First-principles data

monoclinic Hf₂ON₂ in C2/m
functional: HSE06 hybrid DFT
formation energy from the elements: -2.15 eV/atom